First-principles data

an O vacancy near the interface of amorphous La2O3 on amorphous SiO2, 2.2 Å into the amorphous La2O3 from interface 2, at a site bonded to 4 La
functional: TASK
remark: one site in one model; a nearby site is lower; a lower state of another sort isn't counted; not converged with the cell's size; a lower structure may be missing; the same calculation in HSE06 missed its lab check
effective correlation energy U (negative for negative-U behavior), charge state +1: -0.05 eV

cubic Y2O3 (Ia-3), Si on Y's site next to a vacancy of O, charge +2, spin 1/2, on the Y site with 6 O at a mean 2.28 Å, about C1 symmetry, nucleus: Si with 4 O at 1.68 to 1.69 Å, part of the defect, 3.74 Å from the atom with the most spin
functional: hybrid DFT (HSE06)
remark: the isotropic part lacks core polarization
²⁹Si isotropic hyperfine coupling constant: 3.12 MHz
²⁹Si dipolar hyperfine coupling T (A∥ = a_iso + 2T): -0.30 MHz

dissociation of Mn(SiH₃)(CO)₄⁺ in its rearranged form to Mn(CO)₄⁺ + SiH₃ in the gas phase
functional: ωB97M-V//ωB97X-D3(BJ)
remark: not checked against measurements; far from the other functionals; a ground state's spin is unsure
E_diss at 0 K: 1.64 eV

amorphous In-Ga-Zn-O (In:Ga:Zn = 5:1:6), O atom (bonded to 3 In and 1 Zn; 2.91 Å from the defect) at an O vacancy with one H 3.3 Å away (charge -1; as H on metal; the missing O was bonded to 2 In and 2 Zn; the metals nearest to the vacant site are In at 1.6 Å, Zn at 1.8 Å, Zn at 2.0 Å, Zn at 2.3 Å and Zn at 3.6 Å)
functional: HSE06 on r2SCAN geometries
remark: such values missed their lab check; a learned potential made the glass; it may ionize in a larger cell; metals trap two of the electrons, and in HSE06 such forms are almost never as stable as charge +1
¹⁷O quadrupolar coupling constant C_Q: -1.45 MHz

bare Ir(111), ordered monolayer of the alcohol C8H18O (R-OH → RO* + ½ H2, R = octyl), 5.24 molecules per nm², 1 per cell
functional: optB88-vdW on rev-vdW-DF2 geometries
remark: not checked against measurements; a thicker slab probably binds a little more strongly
grafting energy per molecule from the vapour onto the ungrafted surface (favourable when negative): -0.88 eV

α-quartz SiO₂, C-F pair (CSi–FO), net magnetization 0 μB (q = +1), 1 μB (q = 0), metastable geometry for q = +1
functional: DFT (r2SCAN)
remark: it has rearranged away from the named sites; such values missed their lab check
emission linewidth at 0 K for hole capture by the 0 charge state: 0.96 eV

4H-SiC, C-Mg pair (CSi–MgSi), 4H polytype, charge -2, on the Si site with 4 C at 1.88 to 1.89 Å, atom: C with 4 C at 1.59 to 1.71 Å, part of the defect
functional: r2SCAN ΔSCF
remark: such values missed their lab check
C 1s binding energy minus its site-averaged value in the defect-free lattice: 2.49 eV
C 1s initial-state CLS vs. site-averaged C in the defect-free host: 2.65 eV
ΔE_B(C 1s) due to final-state effects (vs. site-averaged C in the pristine host): -0.16 eV

zinc-blende ZnSe (F-43m), vacancy of Se next to interstitial H, in its lowest form at each charge
functional: DFT (r2SCAN)
remark: not checked against measurements
(1+/1−) level relative to the valence band maximum: 1.59 eV
pressure coefficient of ε(+1/-1) − E_V: -61 meV/GPa
pressure dependence of the (+1/-1) level depth below E_C, d(E_C − E_T)/dP: 126 meV/GPa

Si migration in bulk Cu
functional: DFT (r2SCAN)
remark: this method missed its lab check
migration energy of the Si–vacancy pair on Cu sites: 0.77 eV

amorphous In-Ga-Zn oxide (In:Ga:Zn = 3:1:1), O atom (bonded to 1 In and 2 Ga; 2.78 Å from the defect) at interstitial H (charge +1; as a hydroxyl; nearest metals In at 2.6 Å, Ga at 2.7 Å, In at 2.7 Å, In at 2.9 Å and In at 3.0 Å)
functional: HSE06 on r2SCAN geometries
remark: such values missed their lab check; a learned potential made the glass
¹⁷O quadrupolar coupling constant C_Q: 3.04 MHz

a single Pt adatom on monolayer WS2
functional: transition-state theory on HSE06//r2SCAN+rVV10 with r2SCAN+rVV10's prefactor
remark: the same calculation in r2SCAN+rVV10 missed its lab check on barriers
Γ_hop per path in the easiest direction at 25 °C: 87000 s⁻¹
Γ_hop per path in the easiest direction at 100 °C: 3.3e+06 s⁻¹
Γ_hop per path in the easiest direction at 250 °C: 2e+08 s⁻¹
Γ_hop per path in the easiest direction at 400 °C: 2e+09 s⁻¹

amorphous In-Ga-Zn-O (In:Ga:Zn = 1:3:2), O atom (neighbours Ga at 1.82 Å (which has 4 O), Ga at 1.87 Å (4 O), In at 2.15 Å (5 O)), melt-quench model no. 7, without defects, 1 eV smearing, energy calibration from the experimental ZnO peak position
functional: LAK with a full core hole on r2SCAN geometries
remark: not checked against measurements; a learned potential made the glass
X-ray absorption cross-section σ at O K-edge peak 1 of 3: 1.11 Mb
maximum cross-section σ_max of O K-edge absorption peak 2 of 3: 0.81 Mb
O K-edge XANES peak cross-section (peak 3 of 3): 0.42 Mb

ZnO, Ag-Li pair (Ag_Zn–Liᵢ), charge 0, atom: Ag with 4 O at 2.16 to 2.50 Å, 1 Li at 2.51 Å and 1 Zn at 2.79 Å, part of the defect
functional: r2SCAN ΔSCF
remark: such values missed their lab check, which had only other elements
Ag 3d core-level binding energy shift relative to substitutional Ag on the Zn site in charge state -1: 1.10 eV
initial-state contribution to the Ag 3d core-level shift relative to substitutional Ag on the Zn site in charge state -1: 1.28 eV
final-state relaxation contribution to the Ag 3d BE shift (reference: Ag on the Zn sublattice at charge -1): -0.18 eV

amorphous In-Ga-Zn-O (In:Ga:Zn = 2:3:1), O atom (bonded to 2 In and 1 Ga; 2.47 Å from the defect) at interstitial H (charge -1; as H on metal; nearest metals Zn at 1.7 Å, Ga at 2.0 Å, In at 2.2 Å, In at 2.3 Å and Zn at 2.9 Å)
functional: LAK on r2SCAN geometries
remark: such values missed their lab check; a learned potential made the glass; usually not the lowest form at this charge
¹⁷O quadrupolar coupling constant C_Q: 4.65 MHz

antipolar orthorhombic (Pbca) ZrO2 with Ga on 6.25% of the cation sites and compensating vacancies on 1.56% of the O sites, clamped to the polar phase's (111) plane at +3% biaxial strain, in its own lowest orientation, one quasi-random Zr30Ga2O63 cell
functional: DFT (r2SCAN)
remark: not checked against measurements
shortest cell edge in the pseudocubic setting: 5.113 Å
b_pc (a_pc ≤ b_pc ≤ c_pc): 5.154 Å
largest pseudocubic lattice parameter: 5.305 Å

the reactant complex of the gas-phase abstraction Nb(CH3)3Cl2 + O → Nb(CH2)(CH3)2Cl2 + OH, triplet
functional: ωB97M-V//ωB97X-D3(BJ)
remark: not checked against measurements
H − H(separated reactants) at 298 K: -294.8 kJ mol⁻¹